Simulation summary

Task: estimate the DLPNO-CCSD(T)/CBS//B3LYP-D4 plus ωB97M-V/SMD solvation result for the SiF<sub>3</sub>-NH<sub>2</sub> + H2O reaction in aqueous solution (Si–N cleavage, silicon nitride cluster model) (3 further explicit waters, in pure water, associative path) (remark: this method missed its lab check; the change with temperature is unreliable; ωB97M-V's Si-N barriers are far below those from measured etch rates).
Answer: lg(k/s⁻¹) per bond from Eyring theory in pure H2O at 80 °C 7.4 and lg(k/s⁻¹) per bond from Eyring theory in pure H2O at 160 °C 6.7

Q: What does ωB97M-V/C-PCM//B3LYP-D4 give for the Si(NH<sub>2</sub>)(OH)<sub>2</sub>-NH<sub>2</sub> + H2O reaction in aqueous solution (Si–N cleavage, silicon nitride cluster model) (3 further explicit waters, in pure water, associative path) (remark: this method missed its lab check; the change with temperature is unreliable; ωB97M-V's Si-N barriers are far below those from measured etch rates)?
A: The lg(k/s⁻¹) per bond from Eyring theory in pure H2O at 80 °C is 2.2 and the lg(k/s⁻¹) per bond from Eyring theory in pure H2O at 160 °C is 2.5.

Q: What does PBE0-D3(BJ)/SMD//B3LYP-D4 give for the aqueous Hf(OH)<sub>3</sub>-OHf(OH)<sub>3</sub> + H<sub>3</sub>PO<sub>4</sub> reaction (Hf–O cleavage, HfO<sub>2</sub> cluster model) (3 further explicit waters, etchant at 1 mol/L, a path on which the metal first binds the new group) (remark: this method missed its lab check; the change with temperature is unreliable; a lower path may exist; the metal has fewer neighbors than in many solids, so may react far more easily than its film; the metal may hold too few waters; ωB97M-V's barriers on metals are below measured ones; forms with a further bridge, which can be much lower, were left out)?
A: The log10(k<sub>Eyring</sub>/s⁻¹) per bond at 80 °C with 1 mol/L etchant is 5.9 and the log10(k<sub>Eyring</sub>/s⁻¹) per bond at 160 °C with 1 mol/L etchant is 7.3.

Q: What does r²SCAN-D4/SMD//B3LYP-D4 give for the aqueous cleavage of the Si-O bond of Si(OH)-O at a corner of the cage Si4O6, whose other corners bear H (a cluster model of SiO2) by water (3 further explicit waters, in pure water, associative path) (remark: this method missed its lab check; the change with temperature is unreliable)?
A: The lg(k/s⁻¹) per bond from Eyring theory in pure H2O at 80 °C is 4.0 and the lg(k/s⁻¹) per bond from Eyring theory in pure H2O at 160 °C is 3.9.

Task: estimate the LC-ωPBE-D3(BJ)/SMD//B3LYP-D4 result for the aqueous cleavage of the In-As bond of InCl2(H2O)-AsH2 (a cluster model of InAs) by HBr (3 further explicit waters, etchant at 1 mol/L, its parts already together, a path on which the metal first binds the new group) (remark: this method missed its lab check; the change with temperature is unreliable; the metal has fewer neighbors than in many solids, so may react far more easily than its film; the metal may hold too few waters; ωB97M-V's barriers on metals are below measured ones).
Answer: log10 k (Eyring, per bond, k in s⁻¹, 80 °C, 1 M preassociated etchant) 7.0

Q: What does PBE0-D3(BJ)/SMD//B3LYP-D4 give for the aqueous oxidation of the Si-Si bond of SiH2(OH)-SiH2PH2 (a cluster model of phosphorus-doped silicon) by peracetic acid (3 further explicit waters, etchant at 1 mol/L, multistep oxidation) (remark: this method missed its lab check; the change with temperature is unreliable)?
A: The log10(k<sub>Eyring</sub>/s⁻¹) per bond at 80 °C with 1 mol/L etchant is 0.3.

Q: What does r²SCAN-D4/SMD//B3LYP-D4 give for the reaction of the HF<sub>2</sub>⁻ anion with GeH(SiH<sub>3</sub>)F–SiH<sub>3</sub> (model compound for SiGe) that cleaves the Ge–Si linkage in water (3 further explicit waters, etchant at 1 mol/L, associative path) (remark: this method missed its lab check; the change with temperature is unreliable; rough, as its top isn't a saddle; ωB97M-V's barriers for Ge and SiGe are far above those from measured etch rates)?
A: The log10(k<sub>Eyring</sub>/s⁻¹) per bond at 80 °C with 1 mol/L etchant is -9.6.

Q: What does r²SCAN-D4/SMD//B3LYP-D4 give for the aqueous cleavage of the Zn-O bond of Zn(OH)(H2O)2-OSn(OH)3 (a cluster model of an oxide of In, Ga, Zn or Sn, such as IGZO or ITO) by H2O2 (keeping its O-O bond) (3 further explicit waters, etchant at 1 mol/L, a path on which the metal first binds the new group) (remark: this method missed its lab check; the change with temperature is unreliable; the metal has fewer neighbors than in many solids, so may react far more easily than its film; the metal may hold too few waters; ωB97M-V's barriers on metals are below measured ones; forms with a further bridge, which can be much lower, were left out)?
A: The log10(k<sub>Eyring</sub>/s⁻¹) per bond at 80 °C with 1 mol/L etchant is 9.5.

Task: estimate the ωB97M-V/C-PCM//B3LYP-D4 result for the aqueous cleavage of the Si-H bond of Si(OSiH3)3-H (a cluster model of silicon's native oxide) by water (3 further explicit waters, in pure water, associative path) (remark: this method missed its lab check; the change with temperature is unreliable).
Answer: lg(k/s⁻¹) per bond from Eyring theory in pure H2O at 80 °C -6.1 and lg(k/s⁻¹) per bond from Eyring theory in pure H2O at 160 °C -4.3

Q: What does PBE0-D3(BJ)/SMD//B3LYP-D4 give for the reaction of SiH(NH<sub>2</sub>)<sub>2</sub>-NHSiH<sub>3</sub> (H-rich nitride or polysilazane model cluster) with OH⁻ in water to break the Si–N bond (3 further explicit waters, etchant at 1 mol/L, associative path) (remark: this method missed its lab check; the change with temperature is unreliable; ωB97M-V's Si-N barriers are far below those from measured etch rates)?
A: The log10(k<sub>Eyring</sub>/s⁻¹) per bond at 80 °C with 1 mol/L etchant is 3.0.

Task: estimate the r²SCAN-D4/SMD//B3LYP-D4 result for the aqueous cleavage of the Si-O bond of Si(OH)2F-OSi(OH)3 (a cluster model of SiO2) by HF with H3O⁺ (3 further explicit waters, etchant at 1 mol/L, its parts already together, associative path) (remark: this method missed its lab check; the change with temperature is unreliable).
Answer: log10 k (Eyring, per bond, k in s⁻¹, 80 °C, 1 M preassociated etchant) 5.9

Q: What does r²SCAN-D4/SMD//B3LYP-D4 give for Al-O cleavage by H<sub>3</sub>PO<sub>4</sub>(aq) in a model of Al silicate (cluster: [Al(OH)<sub>3</sub>-OSi(OH)<sub>3</sub>]⁻) (3 further explicit waters, etchant at 1 mol/L, a path on which the metal first binds the new group) (remark: this method missed its lab check; the change with temperature is unreliable; the metal has fewer neighbors than in many solids, so may react far more easily than its film; the metal may hold too few waters; ωB97M-V's barriers on metals are below measured ones; forms with a further bridge, which can be much lower, were left out)?
A: The log10(k<sub>Eyring</sub>/s⁻¹) per bond at 80 °C with 1 mol/L etchant is 6.1 and the log10(k<sub>Eyring</sub>/s⁻¹) per bond at 160 °C with 1 mol/L etchant is 7.2.